Simulation summary

C2H2AgN3 [P-1, #2]
functional: r²SCAN+rVV10
formation enthalpy: 0.1 eV/atom

As2SiTi3Zr3 [P-62m, #189]
functional: r²SCAN
formation enthalpy: -1.1 eV/atom

Hf3N2O3 [Cm, #8]
functional: r²SCAN
formation enthalpy: -2.9 eV/atom

Rb2TlYF6 [P21/c]
functional: r²SCAN
formation enthalpy: -3.3 eV/atom

AuNiSb2 [P-3m1, #164]
functional: r²SCAN
formation enthalpy: -0.1 eV/atom

EuGe2HfO7 [C2, #5]
functional: r²SCAN
formation enthalpy: -2.7 eV/atom

ScNiB4 [Pbam]
functional: r²SCAN
formation enthalpy: -0.6 eV/atom

Y8In [I4/mmm]
functional: r²SCAN
formation enthalpy: -0.1 eV/atom

Ga5LaRh2 [Immm, #71]
functional: r²SCAN
formation enthalpy: -0.7 eV/atom

F6FeLiYb [P-1, #2]
functional: r²SCAN+U
formation enthalpy: -3.4 eV/atom

Au7Pt2 [P-62m, #189]
functional: r²SCAN
formation enthalpy: 0.1 eV/atom

C22H18N4O6 [P-1]
functional: r²SCAN+rVV10
formation enthalpy: -0.2 eV/atom

Cl6Cs2DyK [Fm-3m, #225]
functional: r²SCAN+rVV10
formation enthalpy: -2.5 eV/atom

GaSiY3 [Cmmm, #65]
functional: r²SCAN
formation enthalpy: -0.7 eV/atom

CaPd2Au5 [Pbam]
functional: r²SCAN
formation enthalpy: -0.4 eV/atom

Ga4PdRuY2 [Amm2, #38]
functional: r²SCAN
formation enthalpy: -0.7 eV/atom